Calculated properties

Crystal, Space group, Case, Functional, Remark, Result
ordered AlSb0.5As0.5, "P-4m2, #115", "Sc(Al) center, chemically ordered alloy, elemental reservoirs (Δμi = 0 for all species)", HSE, a hybrid suits this metal reservoir poorly; not checked against measurements, defect formation energy E^f for a mid-gap Fermi level -0.45 eV; equilibrium charge state for a mid-gap Fermi level 0.00 e; ΔEf(q = 0) with the Fermi energy at the VBM -0.45 eV
InAl3P4, P-43m, "Re on In's site, an ordered alloy, with the pure elements as reservoirs", HSE, a hybrid suits this metal reservoir poorly; not checked against measurements, defect formation energy E^f for a mid-gap Fermi level 2.62 eV; equilibrium charge state for a mid-gap Fermi level 0.00 e; ΔEf(q = +2) with the Fermi energy at the VBM 1.48 eV; ΔEf(q = +1) with the Fermi energy at the VBM 1.75 eV; ΔEf(q = 0) with the Fermi energy at the VBM 2.62 eV; ΔEf(q = -1) with the Fermi energy at the VBM 4.78 eV